First-principles data

Ba3Ga2 (space group P4/mbm), neutral Ga vacancy, 40-atom cell, Ba-rich; r2SCAN+SOC (remark: doubtful: it includes the strain energy of another functional's geometry); formation energy E_f 0.10 eV